Computed values

PBEsol gives P at the Σ5 (310)[001] symmetric tilt grain boundary in bcc W (one solute atom per 0.79 nm²) (remark: only its sign in r2SCAN was checked against measurements) a Rice-Wang change in the work of separation per solute atom (negative if embrittling) (solute at its most stable site on either fracture surface) of -1.61 eV.